L12 Au3Pd [Pm-3m]; PBEsol; energy of mixing from Au and Pd in the Fm-3m structure -50.74 meV/atom